Simulation summary

r2SCAN on HSE06 geometries run on 4H-SiC (space group P63mc), Al on Si's site next to O on C's site, 4H polytype, charge 0, spin 1/2, on the hexagonal site of C and the quasi-cubic site of Si, about C1 symmetry, nucleus: C with 4 Si at 1.87 to 1.89 Å, 4.6 Å from the atom with the most spin (remark: in a test radical the isotropic part was over 25% off the all-electron value) finished: A_iso(¹³C) = 21.0 MHz, anisotropic ¹³C HFC A_aniso (A∥ = A_iso + 2A_aniso) = 1.61 MHz
HSE06-D3(BJ)//r2SCAN+rVV10 run on α-quartz SiO2(10-10) with 7.6 vicinal silanols per nm², etch step (*O)3SiF + H2O(g) → (*O)2SiF(OH) + *OH (H2O breaking the Si-O back bond), 1.31 nm² cell (remark: r2SCAN+rVV10 missed its lab check on barriers) finished: intrinsic activation barrier (referenced to the adsorbed reactants) = 1.67 eV, transition-state energy relative to the separated reactants = 0.90 eV, reverse activation barrier = 1.12 eV
rev-vdW-DF2//r2SCAN+rVV10 run on a-Si2N2O (1.7 NH2 nm⁻², 3.4 OH nm⁻², 3.4 NH nm⁻²), etch step (*NH)(*O)Si(OH)2 + H2O(g) → (*O)Si(OH)3 + *NH2 (H2O breaking the Si-N back bond; once the site has reacted with 1 H2O), at the Si that starts bonded to O at 1.62, O at 1.63, O at 1.66 and N at 1.71 Å, whose 1.71 Å bond breaks, 1.18 nm² cell (remark: not checked against measurements; its edge-sharing tetrahedra may be unusually reactive; one patch of a glass that a learned potential made; one site of one small amorphous model; the surface is metastable, as it has a lower form) finished: ΔE (separated reactants → product) = 0.86 eV
PBEsol on rescaled r2SCAN geometries run on IrSi (space group Pnma), S trapped at a vacancy of Si, S next to 6 Ir and 2 Si, including the vacancy's formation, S taken from H2S with release of H2, removed Si referred to the pure element (remark: not checked against measurements) finished: dissolution energy neglecting zero-point vibrations = 2.08 eV, ZPE-corrected solution energy (ZPE from r2SCAN) = 2.00 eV
r2SCAN+rVV10 run on otherwise passivated Si(001)-(2×1):H surface, reaction Sb(CH3)3(g) → Sb(CH3)2* + CH3* (dissociative adsorption) at the two atoms of one dimer (bare Si and bare Si), 2.36 nm² cell finished: outward dipole change Δμ per cell (TS − initial surface) = 0.79 e Å, Hirshfeld charge Q_Hirsh (reacting Sb, TS) = 0.48 e, Hirshfeld charge Q_Hirsh (reacting C, TS) = -0.17 e, change in the supercell dipole normal to the surface (positive outward), products adsorbed vs. before the step = 0.34 e Å
r2SCAN run on amorphous In-Zn oxide (In:Zn = 1:2), Zn atom (bonded to 4 O at 1.91 to 2.10 Å), defect-free, quenched sample 4 (remark: such values missed their lab check; a learned potential made the glass) finished: ⁶⁷Zn NMR quadrupolar coupling parameter C_Q = 21.3 MHz, EFG tensor asymmetry = 0.84
PBEsol run on Re grain-boundary diffusion in fcc Ir along the Σ5 (310)[001] symmetric tilt boundary (remark: the same calculation in r2SCAN missed its lab check) finished: activation energy for migration of the Re–vacancy pair on Ir sites along [001] = 1.69 eV, activation energy for migration of the Re–vacancy pair on Ir sites along [1-30] = 2.10 eV, migration activation energy Em of interstitial(cy) Re parallel to [001] = 0.82 eV
PBEsol on HSE06 geometries run on ZB GaAs, substitutional Mg impurity at the Ga site adjacent to the H interstitial, charge -1, spin 1/2, about Cs symmetry, nucleus: As with 4 Ga at 2.44 to 2.46 Å, 5.73 Å from the atom with the most spin (remark: this charge is never the stable one; not fully relaxed; the isotropic part lacks core polarization; in a test radical the isotropic part was over 25% off the all-electron value) finished: isotropic part of the ⁷⁵As hyperfine interaction = 197 MHz, b(⁷⁵As) (anisotropic hf term, A∥ = a + 2b) = 12.9 MHz
r2SCAN ΔSCF run on amorphous ZrO2 between Pt(111) electrodes, O atom (bonded to 3 Zr at 2.02 to 2.52 Å; 4.4 Å into the amorphous ZrO2 from the electrode's outer plane) in a stack (remark: atoms' shifts narrowly missed their lab check; one small model of the interface; the shift's zero is unsure by a few tenths of an eV) finished: EB − ⟨EB⟩ for O 1s (average taken in amorphous ZrO2, 3–5.5 Å from the metal) = -0.33 eV
LAK on r2SCAN geometries run on amorphous oxide of In and Zn in the atomic ratio 1:3, Zn atom (bonded to 4 O; 2.38 Å from the defect) at an O vacancy (charge +2; the missing O was bonded to 4 Zn; nearest metals Zn at 2.2 Å, Zn at 2.4 Å, Zn at 2.5 Å, Zn at 2.8 Å and Zn at 3.5 Å) (remark: such values missed their lab check; a learned potential made the glass) finished: ⁶⁷Zn NMR quadrupolar coupling parameter C_Q = 47.4 MHz
LAK on r2SCAN geometries run on a-InGaZnO (In:Ga:Zn = 1:1:2), metal atom (of those within 4 Å) whose 1s level changes most at an O vacancy (charge +2) (remark: such values missed their lab check, which had only other elements; a learned potential made the glass; most sites include a lasting rearrangement of the glass) finished: mean magnitude of the ¹¹⁵In quadrupolar coupling constant C_Q over 7 sites where that atom is In = 293 MHz, lower end of the range of ¹¹⁵In C_Q magnitudes at 7 indium sites = 174 MHz, max abs(C_Q) for ¹¹⁵In over 7 sites where that atom is In = 377 MHz, SD (1σ) of abs(C_Q) for ¹¹⁵In over 7 In sites = 73 MHz
LAK on r2SCAN geometries run on amorphous oxide of In and Ga in the atomic ratio 1:2, O atom (bonded to 1 In and 3 Ga; 2.82 Å from the defect) at interstitial H (charge -1; as a hydroxyl; nearest metals In at 2.5 Å, In at 2.5 Å, In at 2.5 Å, Ga at 2.9 Å and Ga at 3.1 Å) (remark: such values missed their lab check; a learned potential made the glass; metals trap two of the electrons, and in HSE06 such forms are almost never as stable as charge +1; includes a lasting rearrangement of the glass) finished: ¹⁷O QCC (C_Q) = -2.49 MHz
optB86b-vdW on r2SCAN geometries run on TiSi2 (space group Cmcm, No. 63), vacancy-mediated migration of Pt, on Ti's site, paired with a vacancy of Ti, axes a < c < b, rich limits set by the pure elements or spontaneous vacancies, ignoring other compounds (remark: the same calculation in r2SCAN missed its lab check; diffusion in real samples may be far faster) finished: activation energy of diffusion with equilibrium vacancies, Ti-rich = 6.31 eV, activation energy of diffusion with equilibrium vacancies, Si-rich = 4.62 eV
RPBE on rescaled r2SCAN geometries run on CoSi (space group P213), free-standing 1.77 nm thick (111) film, 28 atomic layers, unlike faces with the top one Co-terminated and cut 0.71 Å above the next Si layer (remark: functionals differ widely on its moments) finished: Fermi-level DOS per atom = 0.351 states/(eV atom)
DD-RSH-CAM run on MgZn3Se4 (space group P-43m, No. 215), substitutional P impurity at the Zn site, an ordered alloy finished: dNN(P–Se) at q = +3 = 2.23 Å, phosphorus displacement from the lattice site in the +3 charge state = 0.04 Å, dNN(P–Se) at q = +2 = 2.35 Å, phosphorus displacement from the lattice site in the +2 charge state = 0.01 Å, dNN(P–Se) at q = +1 = 2.48 Å, phosphorus displacement from the lattice site in the +1 charge state = 0.01 Å
HSE06-D3//r2SCAN+rVV10 run on B2H6 adsorbed on Ge(100)-(2×1), with one OH and one H on each dimer, and every OH on the same side of the row, coverage 0.78 per nm², intact (remark: not checked against measurements) finished: binding energy to the surface (negative if bound) = -0.34 eV